Simulation summary

Compound, Space group, Case, Method, Remark, "Near-Fermi-level density of states (DOS, window half-width ≈ 0.4 eV) [states/eV per atom]"
Sr2IrGe, Amm2, -, DFT-PBEsol, -, 0.607
Hf3Zr3ZnBi2, No. 157, -, DFT-HSE06, -, 0.427
W2TiMoS8, No. 25, "substitutional arsenic impurity at the sulfur site (AsS) (next to 2 Mo and 1 W), 1 in 32", GAM, -, 0.393
Sr3PdP4, No. 71, "substitutional sodium impurity at the strontium site (NaSr) (8-fold site), 1 in 12", DFT-PBEsol, -, 0.308
Ta4CoP, No. 97, "neutral tantalum-on-cobalt antisite defect (TaCo), 24-atom cell", DFT-PBEsol, -, 0.699
Ge3SiC, Cm, "P substituting for C (next to 3 Ge and 1 Si), 1 in 6", DFT-PBEsol, -, 0.119
TiTaRu6, No. 123, "substitutional palladium impurity at the ruthenium site (PdRu) (next to 8 Ru and 4 Ti), 1 in 24", DFT-r2SCAN, -, 1.078
Ba7ZrCa4Au4, No. 42, close pair, DFT-r2SCAN, -, 0.978
Co2Ni3Cu2Al7, No. 38, -, DFT-PBEsol, -, 0.392
W2Mo2P5As3, No. 8, "neutral phosphorus-site vacancy (VP) (next to 2 Mo, 1 P and 2 W), 36-atom cell", DFT-HSE06, -, 0.243
Ti2ZnN MAX phase, -, "substitutional vanadium impurity at the titanium site, 1 in 16", DFT (LDA), -, 0.567
Mg6ZnIn2, No. 189, "substitutional aluminum impurity at the magnesium site (AlMg) (12-fold site), 1 in 18", DFT-HSE06, -, 0.322
ZrIrAs, No. 157, "substitutional germanium impurity at the arsenic site (GeAs) (next to 3 Ir and 6 Zr), 1 in 9", DFT (LDA), "doubtful: the average over energy may be far from the value at the Fermi level itself, and can even change the other way", 0.625
Hf3Se, No. 63, "substitutional zirconium impurity at the hafnium site (ZrHf) (15-fold site), 1 in 18", DFT-r2SCAN, -, 0.595
HfPd4Al3, R-3m, -, optB88-vdW, -, 0.458
RuCu2Al3, No. 123, "neutral ruthenium-site vacancy (VRu), 24-atom cell", DFT-PBEsol, doubtful, 0.291